Simulation summary

γ-Ca₂SiO₄ in Pnma, No. 62 ((001) in-plane biaxial strain of -4.5%, no out-of-plane cell relaxation) was studied in r²SCAN, where its average nearest-neighbor distance ⟨d_NN⟩ equals 1.799 angstrom, its shortest Si–neighbor distance in the first coordination shell equals 1.612 angstrom and its largest Si–ligand distance in the first coordination shell equals 1.640 angstrom.
Within PBEsol, K₂TiF₆ in P3̄m1, No. 164 (+1.5% [112̄0]/[11̄00] shear strain) is found to have an average nearest-neighbor distance ⟨d_NN⟩ of 2.078 angstrom, a shortest Ti–neighbor distance in the first coordination shell of 1.871 angstrom and a largest Ti–ligand distance in the first coordination shell of 1.874 angstrom.
Within PBE, 4H-SiC ((0001) in-plane biaxial strain of +4.5%, no out-of-plane cell relaxation) is found to have an average nearest-neighbor distance ⟨d_NN⟩ of 1.918 angstrom, a shortest Si–neighbor distance in the first coordination shell of 1.914 angstrom and a largest Si–ligand distance in the first coordination shell of 1.967 angstrom.
Within PBE, Ag₃CdNiSe₄ in P4̄3m, No. 215 (+1% uniaxial deformation along [001], cell otherwise fixed) is found to have an average nearest-neighbor distance ⟨d_NN⟩ of 2.570 angstrom, a shortest Se–neighbor distance in the first coordination shell of 2.498 angstrom and a largest Se–ligand distance in the first coordination shell of 2.813 angstrom.
Within PBE, PtSi in P2₁3, No. 198 (using the CoSi cell parameters) is found to have an average nearest-neighbor distance ⟨d_NN⟩ of 2.272 angstrom and a mean Pt-site bond distance (CN = 13) of 2.560 angstrom.
Within PBEsol, ordered NbAs₀.₂₅P₀.₇₅ in C2, No. 5 ((010) in-plane biaxial strain of +2%, no out-of-plane cell relaxation) is found to have an average nearest-neighbor distance ⟨d_NN⟩ of 2.557 angstrom, a shortest Nb–neighbor distance in the first coordination shell of 2.536 angstrom and a largest Nb–ligand distance in the first coordination shell of 2.605 angstrom.
ordered SbCl₀.₅Br₂.₅ in Amm2, No. 38 (using the Ru₂ClBr₅ cell parameters) was studied in PBE+D3(BJ), where its average nearest-neighbor distance ⟨d_NN⟩ equals 2.733 angstrom and its mean Sb-site bond distance (CN = 6) equals 2.755 angstrom.
Mg4GeSiO8 in F-43m (on the lattice of Mg4SnSiO8) was studied in r²SCAN, where its average nearest-neighbor distance ⟨d_NN⟩ equals 1.844 angstrom and its mean Ge-site bond distance (CN = 4) equals 1.799 angstrom.
Within PBE, ordered Cd₀.₅Hg₀.₅Se in P3m1, No. 156 (+2.4% uniaxial deformation along [11̄00], cell otherwise fixed) is found to have an average nearest-neighbor distance ⟨d_NN⟩ of 2.717 angstrom, a shortest Hg–neighbor distance in the first coordination shell of 2.728 angstrom and a largest Hg–ligand distance in the first coordination shell of 2.736 angstrom.
KLaSn₂O₆ in P4/mmm, No. 123 ((100) in-plane biaxial strain of +1.6%, no out-of-plane cell relaxation) was studied in PBEsol, where its average nearest-neighbor distance ⟨d_NN⟩ equals 2.209 angstrom, its shortest La–neighbor distance in the first coordination shell equals 2.697 angstrom and its largest La–ligand distance in the first coordination shell equals 2.885 angstrom.
Within PBE+D3(BJ), YNbAs₂Cl₂ in P6̄m2, No. 187 (using the BiNbAs₂Cl₂ cell parameters) is found to have an average nearest-neighbor distance ⟨d_NN⟩ of 2.767 angstrom and a mean Y-site bond distance (CN = 12) of 3.076 angstrom.
Within PBEsol, ordered Hf₀.₁₂₅Ti₀.₈₇₅Si in Pmmm, No. 47 (+1.6% uniaxial deformation along [010], cell otherwise fixed) is found to have an average nearest-neighbor distance ⟨d_NN⟩ of 2.646 angstrom, a shortest Si–neighbor distance in the first coordination shell of 2.609 angstrom and a largest Si–ligand distance in the first coordination shell of 2.946 angstrom.
Co2NiCu3 in P-3m1 (on the lattice of Pt2NiCu3) was studied in PBE, where its average nearest-neighbor distance ⟨d_NN⟩ equals 2.607 angstrom and its mean Co-site bond distance (CN = 12) equals 2.646 angstrom.
LiVNCl in P-6m2 (on the lattice of LiNbNCl) was studied in PBEsol, where its average nearest-neighbor distance ⟨d_NN⟩ equals 2.225 angstrom and its mean V-site bond distance (CN = 6) equals 2.259 angstrom.
Within rev-vdW-DF2, ZnSnSe2 in P-6m2 (on the lattice of ZnSnS2) is found to have an average nearest-neighbor distance ⟨d_NN⟩ of 2.519 angstrom and a mean distance between the Se site and its first-shell neighbors of 2.557 angstrom.
SnGe₂SeTe₂ in P3m1, No. 156 (+5.4% [0001]/[11̄00] shear strain) was studied in LDA, where its average nearest-neighbor distance ⟨d_NN⟩ equals 2.803 angstrom, its shortest Sn–neighbor distance in the first coordination shell equals 2.810 angstrom and its largest Sn–ligand distance in the first coordination shell equals 2.833 angstrom.